Calculated properties

monoclinic magnesium indium selenide (space group C2/m, No. 12) was studied in r2SCAN+rVV10, where its E$_{form}$ equals -0.92 eV/atom.
orthorhombic strontium silver silicide (SrAg$_4$Si$_2$) (space group Cmmm, No. 65) was studied in r2SCAN meta-GGA, where its E$_{form}$ equals -0.19 eV/atom.
Within r2SCAN meta-GGA, Ta4C2N (space group I4/mmm) is found to have an E$_{form}$ of -0.76 eV/atom.
Within DFT (PBE), triclinic Ga$_2$P$_3$O$_9$F$_3$ (space group P1, No. 1) is found to have an E$_{form}$ of -2.22 eV/atom.